First-principles data

- wurtzite GaN co-doped with Li (4.17% of cation sites) and Zr (8.33% of cation sites), stress-free, one quasi-random Ga42Zr4Li2N48 cell: DFT (PBEsol) (remark: the same calculation in r2SCAN+rVV10 missed its lab check) optical permittivity perpendicular to c 6.13, optical permittivity along c 6.34
- wurtzite AlN co-doped with Ca (12.5% of cation sites) and Sn (12.5% of cation sites), stress-free, one quasi-random Al36Ca6Sn6N48 cell: DFT-LDA (remark: the same calculation in r2SCAN+rVV10 missed its lab check) optical permittivity perpendicular to c 5.12, optical permittivity along c 5.35
- wurtzite-type AlN containing O at 6.25% of anion sites and charge-balancing cation vacancies at 2.08% of cation sites, (0001) film at +1% biaxial strain, Al47N45O3 cell: r2SCAN meta-GGA (remark: the same calculation in r2SCAN+rVV10 missed its lab check) optical permittivity perpendicular to c 4.10, optical permittivity along c 4.25
- Lu-substituted wurtzite AlN (16.7% cation-site substitution), (0001) film at -2% biaxial strain, one quasi-random Al40Lu8N48 cell: DFT-LDA (remark: the same calculation in r2SCAN+rVV10 missed its lab check) optical permittivity perpendicular to c 4.97, optical permittivity along c 5.17
- wurtzite GaN with O on 12.5% of the anion sites and compensating vacancies on 4.17% of the cation sites, stress-free, Ga46N42O6 cell: DFT (PBEsol) (remark: the same calculation in r2SCAN+rVV10 missed its lab check) optical permittivity perpendicular to c 5.54, optical permittivity along c 5.73
- wurtzite GaN with Li on 2.08% of the cation sites and Hf on 4.17% of the cation sites, stress-free, one quasi-random Ga45Hf2LiN48 cell: HSE06 hybrid DFT (remark: the same calculation in r2SCAN+rVV10 missed its lab check) optical permittivity perpendicular to c 5.16, optical permittivity along c 5.31
- wurtzite AlN with In on 8.33% of the cation sites and Y on 8.33% of the cation sites, stress-free, one quasi-random Al40In4Y4N48 cell: HSE06 hybrid DFT (remark: the same calculation in r2SCAN+rVV10 missed its lab check) optical permittivity perpendicular to c 4.52, optical permittivity along c 4.68
- Gd-substituted wurtzite GaN (33.3% cation-site substitution), (0001) film at +3% biaxial strain, one quasi-random Ga32Gd16N48 cell: r2SCAN meta-GGA (remark: the same calculation in r2SCAN+rVV10 missed its lab check) optical permittivity perpendicular to c 6.40, optical permittivity along c 6.34